DFT results

formula	case	functional	remark	He kinetic energy after reflection [eV]	He energy retention on reflection [%]	outgoing angle of the reflected helium atom with respect to the surface normal [degrees]	angle through which the reflected He projectile is deflected from its original direction [degrees]
bare W(100) slab	one impact of a neutral 8 eV He atom, incident along the normal, on a line that passes 1.36 Å from W at the top and 1.23 Å from W 1.5 Å below the top, slab at 0 K	r2SCAN molecular dynamics	not checked against measurements; one trajectory, not a mean	6.85	85.6	27	153